Within TPSS, SnGeTeSe in Cm, No. 8 (2 + 2 superlattice) is found to have a calculated energy gap of 0.20 eV.